First-principles data

Within r²SCAN, Br substituting for Te (site 2 of 5) in Hg5ZnSeTe5 [P1] (1 in 15) is found to have a calculated gap between filled and empty levels of 0.000 eV. Within r²SCAN, AsIn3PSb [Pm, No. 6] is found to have a calculated gap between filled and empty levels of 0.000 eV.